Computed values

| crystal | space group | theory | remark | result |
|---|---|---|---|---|
| ordered SnS₀.₂Te₀.₈ | Imm2 | DFT (r2SCAN) | doubtful: the gap is so narrow that the bands may be inverted | direction-averaged hole mass mh (harmonic mean) 0.060 m_0 |
| NbNi₄Al | F4̄3m | hybrid DFT (HSE06) | - | average volume per atom 12.1 Å³ per atom |